Calculated properties

At the vdW-DF2 level, Cr-site Ta in C15 NbCr2 (space group Fd-3m, no. 227) (1 in every 16 substituted) shows a density of states within about 0.4 eV of the Fermi level of 1.163 states/eV per atom. At the MS1 level, C-site Br in Nb2GaC MAX phase (1 in every 8 substituted) shows a density of states within about 0.4 eV of the Fermi level of 0.447 states/eV per atom. At the r2SCAN meta-GGA level, a neutral Mo vacancy in MoPd6Al (space group P4/mmm, no. 123) (calculated in a cell of 32 atoms) shows a density of states within about 0.4 eV of the Fermi level of 0.551 states/eV per atom, a net spin moment of the cell of 0.001 μB and a largest spin moment on one atom of 0.000 μB. According to HSE06 hybrid DFT, a neutral Pt vacancy in Hf6PtBi (space group Pm-3, no. 200) (calculated in a cell of 32 atoms) has a density of states within about 0.4 eV of the Fermi level of 0.655 states/eV per atom. According to DFT (PBEsol), Mn3Rh2Se8 (space group C2/m, no. 12) (remark: not the ground state) has a density of states within about 0.4 eV of the Fermi level of 0.481 states/eV per atom, a spin polarisation near the Fermi level of -12.22 % and a largest spin moment on one atom of 4.112 μB. At the DFT-LDA level, Cd substituting for Ag (site 3 of 3) in CoAg (space group P-3m1) (16.7% Cd) shows a density of states within about 0.4 eV of the Fermi level of 0.878 states/eV per atom, a spin polarisation near the Fermi level of -55.02 %, a net spin moment of the cell of 9.458 μB and a largest spin moment on one atom of 1.677 μB. At the HSE06 hybrid DFT level, a neutral Ru vacancy in MgVRuCo (space group F-43m, no. 216) (calculated in a cell of 32 atoms) (remark: doubtful: the average over energy may be far from the value at the Fermi level itself, and can even change the other way) shows a density of states within about 0.4 eV of the Fermi level of 0.281 states/eV per atom. At the BEEF-vdW level, neutral antisite La on the Al sublattice in La2Cu3Al (space group P63/mmc, no. 194) (calculated in a cell of 36 atoms) shows a density of states within about 0.4 eV of the Fermi level of 0.670 states/eV per atom.